Simulation summary

crystal, system, method, remark, core-level C 1s binding-energy shift (relative to C bonded to 3 H and O in gaseous SiMe3(OMe)) [eV], initial-state part of the C 1s shift (relative to C bonded to 3 H and O in gaseous SiMe3(OMe)) [eV], final-state (screening) part of the C 1s shift (relative to C bonded to 3 H and O in gaseous SiMe3(OMe)) [eV]
"dried amorphous SiO2, with strained, exposed Si and 1.4 free OH per nm²", "C atom (bonded to 3 H and O) of intact adsorbed SiMe3(OMe), coverage 0.69 per nm²", r²SCAN ΔSCF on r²SCAN+rVV10 geometries, "not checked against measurements; one small patch, and a learned potential made the glass; the surface is metastable, as it has a lower form", 1.06, 1.88, -0.82